We ran r2SCAN-D4//ωB97X-D3(BJ) on the gas-phase dissociative electron attachment e⁻ + GeH(NMe2) → Ge(NMe2) + H⁻ (remark: not checked against measurements) and found that its thermodynamic threshold (T = 0 K) is 2.19 eV.
When the reaction Rh(cod)(Cp)* → Rh(cyclo[CCHCHCHCH])(cod)* + H* on Rh(111) precovered with 10.2 H per nm² (1.57 nm² cell, cod: 1,5-cyclooctadiene) is calculated with harmonic transition-state theory on rev-vdW-DF2 (remark: this method missed its lab check on clean surfaces' barriers; the barrier may be too high, as the path starts above the reactants' lowest state; any barrier to entering the layer is left out; may be too fast, as any rise to the separated fragments isn't counted), the log10(reaction probability per collision from the gas) at 300 °C, site blocking by the layer ignored is 0.0.
When V_O near the SiO$_{2}$/4H-SiC(11-20) interface (0.6 Å into the amorphous SiO2 from interface 2, at a site bonded to 1 C + 1 Si) is calculated with HISS (remark: one site in one model; the same calculation in HSE06 missed its lab check), the E(+1/0) − E$_{V}$ in terms of the 4H-SiC valence band edge is 1.59 eV.
When an O atom (bonded to 2 Ga and 2 Zn; 3.72 Å from the defect) at interstitial H (charge -1; as a hydroxyl; nearest metals Ga at 2.4 Å, Ga at 2.5 Å, Zn at 2.5 Å, Zn at 3.2 Å and In at 3.4 Å) in amorphous InGaZnO$_{4}$ with a low mass density of 4.75 g cm⁻³ is calculated with DFT (r2SCAN) (remark: not checked against measurements; a learned potential made the glass; metals trap two of the electrons, and in HSE06 such forms are almost never as stable as charge +1; includes a lasting rearrangement of the glass; without the cell's charged background, about 0.2 eV higher per unit of positive charge; with the core hole its sign may differ), the initial-state contribution to the O 1s binding energy shift from the average over O atoms in the defect-free film is 0.95 eV and the change in the atom's initial-state O 1s binding energy on introducing the defect is 0.20 eV.
When tricarbonyl(cycloheptatriene)molybdenum adsorbed on a full inhibitor layer of butanal (bound by butanal → C4H8O*; 0.9 per nm²) on a-Si$_{3}$N$_{4}$ surface bearing 4.3 NH$_{2}$ groups and 4.3 NH groups per nm² (1.16 nm² cell) is calculated with optB88-vdW//r2SCAN+rVV10 (remark: not checked against measurements; one patch of a glass that a learned potential made; the slab has a lower form), the molecular adsorption energy (negative if bound) is -1.09 eV.
When a C atom (bonded to 3 H and C) of intact adsorbed EtSH on fluorinated monoclinic HfO2(-111), with 18.3 F per nm² (coverage 0.76 per nm²) is calculated with PBEsol ΔSCF on r2SCAN+rVV10 geometries (remark: not checked against measurements; the surface is metastable, as it has a lower form; a bond of the surface opens), the C 1s XPS chemical shift from C bound to 3 H and one C in gas-phase CH3CH2SH is 0.09 eV.
We ran hybrid DFT (HSE06) on Al on N's site in wurtzite AlN (P63mc) (charge +3, spin 1/2, about C1 symmetry, nucleus: Al with 3 N at 1.83 to 1.87 Å and 1 Al at 2.54 Å, 2.54 Å from the atom with the most spin) (remark: this charge is never the stable one; the isotropic part lacks core polarization) and found that its isotropic ²⁷Al HFCC is 100 MHz and its ²⁷Al anisotropic hyperfine constant b (A∥ = a + 2b) is 12.0 MHz.
We ran r2SCAN+rVV10 on the reaction Si-O + H2 → Si-H + H-O of one molecule with one Si-O bond in amorphous SiO2 with one OH group to six Si (modelled as Si36O75H6) (at one 1.62 Å bond picked as typical, with the attacked Si bonded to 4 O, and the leaving O to 2 Si at an angle of 131° to the bond, in the product) (remark: the glass is a bond-switching model) and found that its Si···O separation of the attacked centre and the leaving atom is 2.39 Å, its interatomic distance from the attacked Si center to the attacking H of the reacting molecule is 1.45 Å, its H(attacking)–H(transferred) distance is 2.87 Å and its distance between the leaving O and the transferred H is 0.99 Å.
When the ionizing electron collision that splits a free InF molecule to give F + In⁺ + 2e is calculated with PBE0-D3(BJ)//ωB97X-D3(BJ) (remark: not checked against measurements), the thermodynamic threshold (T = 0 K) is 11.04 eV.
When Ni$_{4}$YSi (Cmmm) (averaged over orientations, single crystal with fully diffuse surfaces, with the a axis shorter than b) is calculated with RPBE + a Boltzmann size-effect model (remark: not checked against measurements; its bulk resistivity comes from a calculation that missed its lab check), the resistivity of a 5 nm wide square wire at 295 K is 41.1 micro-ohm cm, the resistivity of a 10 nm wide square wire at 295 K is 28.8 micro-ohm cm, the resistivity of a 20 nm wide square wire at 295 K is 22.6 micro-ohm cm and the resistivity of a 50 nm wide square wire at 295 K is 19.1 micro-ohm cm.
When the reaction Ge2H6(g) → Ge2H5* + H* (dissociative adsorption) at two neighbouring rebonded atoms at a step's foot (bare Si and bare Si) on otherwise H-covered Si(001)-2×1 with rebonded SB steps (4.73 nm² cell) is calculated with r2SCAN+rVV10, the product-state bond length of the newly formed Ge–Si bond is 2.39 Å and the product-state bond length of the newly formed H–Si bond is 1.49 Å.
We ran hybrid DFT (HSE06) on Y on Ge's site in rutile GeO2 (P42/mnm) (in its lowest form at each charge) (remark: the supercell may bias an open shell's anisotropy; not checked against measurements) and found that its thermodynamic transition level ε(0/-1) relative to the valence band maximum at a hydrostatic volumetric strain of -1.5% is 0.316 eV, its thermodynamic transition level ε(0/-1) relative to the valence band maximum at a hydrostatic volumetric strain of +1.5% is 0.320 eV, its ε(0/-1) − E$_{VBM}$ at -2% biaxial (001) strain is 0.355 eV, its ε(0/-1) − E$_{VBM}$ at +2% biaxial (001) strain is 0.333 eV, its ε(0/-1) − E$_{VBM}$ under [100] uniaxial stress at -1% strain is 0.323 eV and its ε(0/-1) − E$_{VBM}$ under [100] uniaxial stress at +1% strain is 0.320 eV.
We ran r2SCAN+rVV10 on a B atom (in B2H5; bonded to 4 H and B) of reacted B2H6 (split into B2H5 (on Ni and Si) and H (on Si)) on NiSi(010) (clean surface, Pnma indexing, b = shortest axis) (coverage 0.89 per nm²) (remark: the thin slab distorts; the surface is metastable, as it has a lower form; other products may be lower) and found that its min. B-H bond distance is 1.19 Å, its largest bond length d(B–H) is 1.32 Å, its bonded B–B distance is 1.75 Å and its height above the topmost non-hydrogen atom of the adsorbate-free surface is 3.5 Å.
When a free-standing 1.86 nm thick (111) film of Cu (Fm-3m) (9 atomic layers, with 9 O atoms/nm² adsorbed in an ordered layer on the top face, 300 K, current along [1-21]) is calculated with RPBE on rescaled r2SCAN geometries (remark: not checked against measurements; functionals differ widely on its moments), the conductance per unit width in the ballistic limit (Fermi energy shifted by -0.2 eV) is 19.9 G₀/nm, the conductance per unit width in the ballistic limit (Fermi energy shifted by -0.1 eV) is 20.9 G₀/nm, the conductance per unit width in the ballistic limit (Fermi energy shifted by +0.1 eV) is 20.2 G₀/nm and the conductance per unit width in the ballistic limit (Fermi energy shifted by +0.2 eV) is 21.2 G₀/nm.
We ran PBE0-D3(BJ)//ωB97X-D3(BJ) on the gas-phase dissociative ionization e⁻ + ZnEt(OtBu) → Zn(OtBu) + C2H5⁺ + 2 e⁻ (remark: not checked against measurements) and found that its thermodynamic threshold (T = 0 K) is 11.00 eV.
When an isolated pair of neutral Br and Nb atoms (lowest electronic state found, spin-unrestricted) is calculated with scalar-relativistic PBE0 (remark: unlike r2SCAN's), the number of spin-up minus spin-down electrons with the atoms 0.3 Å apart is 2, the number of spin-up minus spin-down electrons with the atoms 1.3 Å apart is 2, the number of spin-up minus spin-down electrons with the atoms 1.4 Å apart is 2, the number of spin-up minus spin-down electrons with the atoms 1.5 Å apart is 2 and the number of spin-up minus spin-down electrons with the atoms 1.6 Å apart is 2.
We ran HSE06 on r2SCAN geometries on an O atom (bonded to 2 Ga and 2 Zn; 3.09 Å from the defect) at an O vacancy holding one H (charge +1; as H on metal; the missing O was bonded to 4 Zn; nearest metals Zn at 1.8 Å, Zn at 1.9 Å, Zn at 1.9 Å, Zn at 2.7 Å and Ga at 3.8 Å) in a-Ga-Zn-O (cation ratio Ga:Zn = 1:5) (remark: such values missed their lab check; a learned potential made the glass) and found that its ¹⁷O quadrupolar coupling constant C_Q is 2.47 MHz.
We ran DFT (LDA) on Sc-doped wurtzite GaN with Sc on 50% of cation sites ((0001) film at +2% biaxial strain, one quasi-random Ga24Sc24N48 cell) (remark: not checked against measurements) and found that its ε$_{11}$^S (static, ⊥ c) is 12.03 and its ε$_{33}$^S (static) is 21.35.
We ran LAK on r2SCAN geometries on Si (Fd-3m) with N on 3.12% of the Si sites (1.5×10²¹ cm⁻³) (periodic array of neutral dopants, at the undoped r2SCAN lattice, site symmetry 3m, no spin-orbit coupling) (remark: not checked against measurements; another form is close in energy, and other methods may prefer it) and found that its supercell magnetic moment per dopant atom is 1 Bohr magnetons, its magnetic moment of the nitrogen atom is 0.07 Bohr magnetons and its magnetic moment on the ligands of N is 0.25 Bohr magnetons.
When polar orthorhombic (Pca21) ZrO$_{2}$ with Ga on 6.25% of the cation sites and compensating vacancies on 1.56% of the O sites ((001) film at -3% biaxial strain, one quasi-random Zr30Ga2O63 cell, single domain, axis 1 the long one and 3 along the polarization as counted from fluorite) is calculated with r2SCAN+rVV10 (remark: not checked against measurements; functionals disagree widely), the stress-form piezoelectric constant (e33) is -0.07 C/m2.
We ran r2SCAN+rVV10 on the band of the Si-H stretch of SiH3 bonded to C (the higher in wavenumber of 2 such; one mode per cell) at the reacting site after the step SiH4(g) → SiH3* + H* (at two bonded surface atoms (bare Si and bare C)) on otherwise H-covered 4H-SiC(11-20) (1.1 nm² cell) (remark: the product may have lower forms) and found that its harmonic normal-mode frequency is 2275 cm-1, its anharmonic frequency (Morse estimate) is 2196 cm-1 and its ν̃_harm with H replaced by ²H is 1637 cm-1.
We ran DFT-PBEsol on interstitial N at the metastable form of the coincidence interface of RuAl(110) with O-terminated α-quartz SiO2(0001) (one solute atom per 1.26 nm², matched at 10:6 surface cells, rotated by 0°, SiO2 strained by 1.1% and -1%) (remark: not checked against measurements; an idealized interface, with no sites tried inside the SiO2; the partner has distorted; the clean interface may be only metastable; the interface was relaxed in a higher electronic state) and found that its interstitial segregation energy from bulk RuAl at the lowest-energy segregation site (negative if exothermic) is -1.71 eV.
We ran LAK on r2SCAN geometries on an H atom (neighbours Zn at 1.66 Å (which has 4 O), In at 1.98 Å (4 O); nearest O at 2.50 and 2.61 Å) at interstitial H (charge -1; as H on metal; nearest metals Zn at 1.7 Å, In at 2.0 Å, Ga at 2.9 Å, Zn at 2.9 Å and Zn at 3.2 Å) in a-InGaZnO (In:Ga:Zn = 3:1:2) (remark: such values missed their lab check, which had only other elements; a learned potential made the glass; usually not the lowest form at this charge) and found that its ²H QCC (C_Q) is 0.044 MHz and its η (EFG) is 0.78.
We ran RPBE//r2SCAN+rVV10 on the reaction Al* + 3 F* + 2 HBr(g) → Al vacancy + AlFBr2(g) + 2 HF(g) at a top Al atom (originally bonded to 5 F) on amorphous-phase AlF$_{3}$ (1.39 nm² cell) (remark: r2SCAN+rVV10 missed its lab check on which materials etch; one site of one small amorphous model) and found that its total reaction energy per atom removed is 2.82 eV.
When the reaction O-Hf(NEtMe)3* + O → O-Hf(NEtMe)2(NMeCHMe)* + OH (hydrogen abstraction by a radical; following O-H* + Hf(NEtMe)4 → O-Hf(NEtMe)3* + HNEtMe; the grafted Hf is bonded to one O and one OH of the surface) on α-cristobalite SiO$_{2}$(101) surface with a single-silanol density of 4.9 nm⁻² (1.63 nm² cell) is calculated with r2SCAN+rVV10 (remark: not checked against measurements), the ΔE$_{rxn}$ from the separated reactants to the separated products is -0.76 eV.
We ran hybrid DFT (HSE06) on a vacancy of Sr next to interstitial H in tetragonal SrTiO3 (I4/mcm) (charge 0, spin 1/2, about C1 symmetry, nucleus: Sr with 12 O at 2.56 to 2.93 Å, 2.93 Å from the atom with the most spin) (remark: this charge is never the stable one; some of the distortion may be the host's own; the isotropic part lacks core polarization) and found that its ⁸⁷Sr hyperfine principal value A$_{1}$ (ordered by increasing magnitude) is 3.46 MHz, its strontium-87 hyperfine tensor eigenvalue with the middle absolute value is 3.97 MHz and its largest-magnitude principal value of the ⁸⁷Sr hyperfine tensor is 4.10 MHz.
We ran ωB97M-V//ωB97X-D3(BJ) on gaseous ZrF(OH) (name: fluoro(hydroxo)zirconium) (remark: not checked against measurements; a ground state's spin is unsure; not a one-electron transition, so may not be a spectrum's first strong band) and found that its first vertical ionization energy is 6.75 eV.
When the dissociation of adsorbed CHCO into adsorbed CHC and O on Ru(10-15) is calculated with harmonic transition-state theory on rev-vdW-DF2 (remark: this method missed its lab check on barriers), the log10 k$_{fwd}$ (s⁻¹) at 200 °C is 6.3, the log10 k$_{fwd}$ (s⁻¹) at 300 °C is 7.4, the log10 k$_{fwd}$ (s⁻¹) at 400 °C is 8.3 and the log10 k$_{b}$ (s⁻¹ per site, unit coverages) at 300 °C is -3.8.
When the Be–N pair (neutral atoms, isolated) (lowest electronic state found, head-on collision, by centre-of-mass energy) is calculated with scalar-relativistic r2SCAN (remark: not checked against measurements), the distance of closest approach at 1000 eV is 0.170 Å and the distance of closest approach at 3000 eV is 0.0836 Å.
When a Ga atom (bonded to 4 O; to 5 O without the defect; 2.31 Å from the defect) at an O vacancy holding two H (charge 0; as two H on metals; the missing O was bonded to 4 Ga; nearest metals Ga at 1.6 Å, Ga at 2.1 Å, Ga at 2.3 Å, Ga at 2.3 Å and Ga at 3.2 Å) in a-In-Ga-O (cation ratio In:Ga = 1:2) is calculated with DFT (r2SCAN) (remark: such values missed their lab check; a learned potential made the glass), the NQCC C_Q for Ga-71 is 17.3 MHz and the η (EFG) is 0.62.
When an 8-layer stack of WS2 in AbA BcB CaC AbA BcB CaC AbA BcB stacking (sites lettered from the bottom, anions in capitals) is calculated with rev-vdW-DF2 (remark: not checked against measurements), the ΔV (electrostatic potential averaged over atomic sites, layer 8 − layer 7, counted from the bottom) is -68.9 mV.
When the aqueous cleavage of the Si-Si bond of SiH(OH)-SiH2 in the ring SiH(OH)(SiH2)3 (a cluster model of amorphous silicon) by F⁻ (3 further explicit waters, etchant at 1 mol/L, associative path) is calculated with ωB97M-V/SMD//B3LYP-D4 (remark: this method missed its lab check), the Gibbs energy change ΔG for forming the prereaction complex from the separated reactants at 25 °C is 19.9 kJ mol⁻¹, the first transition-state free energy referenced to the reactants at infinite separation (silicon–fluorine bond formation, 25 °C) is 34.3 kJ mol⁻¹, the free energy of intermediate 1 (adduct) at 25 °C with respect to the separated reactants is 18.4 kJ mol⁻¹, the G(INT2) − G(separated reactants) at 25 °C (bond broken, new group on the center) is -11.8 kJ mol⁻¹, the ΔG(TS3, H transfer) vs. separated reactants at 25 °C is 5.5 kJ mol⁻¹ and the relative free energy of the product complex (PC) at 25 °C, with the sum of the isolated reactants set to zero is -105.6 kJ mol⁻¹.